Calculated properties

Calculations on SbSeS5 (P1) with r2SCAN+rVV10 yield an elastic constant C<sub>44</sub> of 7.6 GPa, an elastic constant C<sub>55</sub> of 5.3 GPa, an elastic constant C<sub>66</sub> of 3.8 GPa, an elastic constant C<sub>14</sub> of 3.6 GPa, an elastic constant C<sub>15</sub> of -0.6 GPa and an elastic constant C<sub>16</sub> of 0.3 GPa.